Simulation summary

r2SCAN run on a-SiO2 with a Lu metal gate (remark: a learned potential made the glass) finished: effective work function = 3.294 eV, Φm,vac (separated metal slab) = 2.975 eV, work per unit area to separate the interface without relaxation = 3.993 J/m^2
HSE06 + spin-orbit coupling run on junction between HgCdSe (18.75% Hg) and HgCdSe (31.25% Hg), (001) orientation, at the in-plane lattice constant of GaSb finished: conduction-band offset (second layer minus the first layer) = -0.156 eV, valence-band offset (first layer minus the second layer) = -0.075 eV, calculated Eg(first layer) = 1.035 eV, calculated Eg(second layer) = 0.804 eV
r2SCAN+rVV10 run on Pb(111) on Ti-ended Ti5Si3(10−11) (Mn5Si3 structure) finished: work of interfacial separation per unit area = 1.99 J/m^2, effective work of adhesion min(W_sep, 2γ_metal) = 0.93 J/m^2, wetting angle θ = 0 degrees, separation between the metal and substrate slabs = 1.88 angstrom
r2SCAN+rVV10 with HSE06 band edges run on Cmcm YSi(010) on Pna21 ZnCl2(010) (remark: this method failed a lab check: a barrier's change between two metals on one substrate) finished: Schottky barrier height for electrons = 1.22 eV, Schottky barrier height for holes = 4.34 eV